Computed values

Cu [Fm-3m, no. 225], brittle cleavage along a (100) sheet of Ga solutes occupying Cu lattice sites, Ga areal density 3.92 nm⁻², i.e. 1 per 4 in-plane primitive cells, uncharged cell, interlayer spacing 1.79 Å at the cut by PBEsol on rescaled r²SCAN geometries (remark: the same calculation in r2SCAN missed its lab check) -> change in the relaxed work of separation per Ga atom (its segregation energy from the crystal to the new surface, negative if it embrittles) -0.44 eV, relative change in the relaxed work of separation (from the pure crystal's) -7.6 %